{"compound": "ordered Sn0.75Ge0.25", "space_group": "C2/m", "method": "DFT (LDA)", "ΔH_f [eV/atom]": 0.1}
{"compound": "Ga2AlP2As", "space_group": "P3m1", "system": "at a pressure of 2 GPa", "method": "DFT-PBEsol", "unit-cell edge length a [Å]": 3.871, "lattice constant c [Å]": 9.492, "ρ_calc [g cm⁻³]": 4.089, "mean distance to the closest neighbouring atom [Å]": 2.355, "min. As–1NN distance [Å]": 2.398, "largest As–ligand distance in the first coordination shell [Å]": 2.428}
{"compound": "ZrTaTi2Ge2Si6", "space_group": "C2", "method": "SCAN", "remark": "doubtful: it includes the strain energy of another functional's geometry", "ΔH_f [eV/atom]": -0.5}
{"compound": "FePtNi2", "space_group": "Pmmm", "system": "(001) in-plane biaxial strain of +1.6%, no out-of-plane cell relaxation", "method": "EAM (force field)", "strain energy [meV/atom]": 7.605, "avg. in-plane stress (+ = tension) [GPa]": 6.324}
{"compound": "BiRuO3", "space_group": "R3c", "method": "SevenNet-0 (machine-learned potential)", "remark": "doubtful: it relaxed to a cell whose proportions differ from the given one's by over 8%", "lowest zone-centre optic mode frequency (negative when imaginary) [cm-1]": 75.16}
{"compound": "BaCaCr4O8", "space_group": "Cmc21", "method": "PBE+U", "net magnetic moment μ [μ_B/atom]": 0.0}
{"compound": "NbMoS3Se", "system": "sheet, -0.5% equibiaxial in-plane strain", "method": "PW91", "D(E) averaged from about 0.2 eV below to about 0.2 eV above E_F [states/eV per atom]": 0.599}
{"compound": "Fe3CoB4", "space_group": "Pm", "system": "uniaxially strained by +2% along [001]", "method": "DFT-PBEsol", "net magnetic moment μ [μ_B/atom]": 0.4}
{"compound": "ordered Cd0.5Hg0.5Br2", "space_group": "P-4m2", "system": "ε_biax = +1.5% in the (001) plane", "method": "HSE06@PBE", "calculated band-gap energy [eV]": 2.7}
{"compound": "TaSnS3Se", "system": "sheet, +4% biaxial strain in its plane", "method": "rSCAN", "calculated band-gap energy [eV]": 0.0}
{"compound": "CuSnO2", "space_group": "P4mm", "method": "PBE+D3(BJ)", "volume per atom [Å3/atom]": 15}
{"compound": "HfTi2VO8", "space_group": "P2", "system": "uniaxially strained by -1% along [010]", "method": "DFT (LDA)", "remark": "doubtful", "D(E) averaged from about 0.4 eV below to about 0.4 eV above E_F [states/eV per atom]": 0.276, "spin polarisation near the Fermi level [%]": 78.88}